Q: What does HSE06 give for K on the Ga site in beta-Ga2O3 in C2/m (charge +2, spin 2, on the Ga site with 4 O at a mean 1.84 Å, about C1 symmetry, nucleus: K with 5 O at 2.23 to 3.12 Å, part of the defect, 2.23 Å from the atom with the most spin) (remark: a lower, rearranged state exists; the ground state is unsure)?
A: The C_Q(³⁹K) is 3.88 MHz, the asymmetry parameter η is 0.29, the ∫(ρ↑ − ρ↓) dV over the atom's Voronoi cell is 0.078 electrons, the s-projected spin magnetization within the atom's PAW sphere is 0.006 electrons, the l = 1 component of the spin population in the atom's PAW sphere is 0.040 electrons and the integrated d spin density inside the atomic PAW sphere is 0.014 electrons.